First-principles data

Q: What does HISS + one-dimensional multiphonon theory with HSE06 coupling give for the F_{i}-S_{Ge} complex in diamond-cubic germanium in Fd-3m (spin state with total moment 1 μB for defect charge 0 and 0 μB for defect charge -1) (remark: one charge is never the lowest (negative U); it has rearranged away from the named sites; one vibration describes it poorly; such values missed their lab check badly, and real capture can be far faster)?
A: The direct multiphonon electron capture cross-section at room temperature, charge state 0 is 1.7e-15 cm².

Task: estimate the DD-RSH-CAM result for vanadium incorporated on the Al sublattice in ordered Ga0.125Al0.875N in Cm (ordered alloy, Wyckoff position 4b, coordinated by 4 N at an average distance of 1.89 Å) (remark: this method missed its lab check).
Answer: maximum stable charge state, q_max 2 e and lowest stable charge state q -1 e

Q: What does rev-vdW-DF2 give for Zn4 cluster adsorbed on monolayer MoSe2 (best structure from the search, no reaction with the substrate) (remark: the same calculation in r2SCAN+rVV10 missed its lab check)?
A: The cluster binding energy per atom vs. separated adatoms on the surface (positive = bound) is 0.14 eV, the E_detach (one atom to an isolated adatom) is 0.19 eV, the E/atom above the bulk metal is 0.80 eV, the cluster binding energy per atom with respect to atoms in vacuum (> 0 if bound) is 0.30 eV and the fragmentation energy, N → 2 + 2 atoms, both fragments adsorbed is 0.38 eV.

Q: What does r²SCAN+rVV10 give for the band of the antisymmetric C-H stretch of CH3 bonded to N (the lower in wavenumber of 2 such; 8 modes per cell) at the reacting site after the step O-H* + Hf(NMe2)4 → O-Hf(NMe2)3* + HNMe2 on Si0.5Ge0.5(100), with OH on each dimer's Si and H on its Ge, on alternate sides of the row (1.2 nm² cell) (remark: one random arrangement of the alloy; the product may have lower forms)?
A: The harmonic frequency ω of the band's lowest-frequency mode is 2965 cm-1, the max. harmonic freq. in the band is 3016 cm-1, the harmonic vibrational wavenumber for light polarised along the surface normal is 2972 cm-1 and the harmonic wavenumber for an electric field parallel to the surface is 2992 cm-1.